Simulation summary

According to MACE-MPA-0 (machine-learned potential), monoclinic Zr₃NbW₂N₆ in Cm, No. 8 has an E_form of -0.92 eV per atom.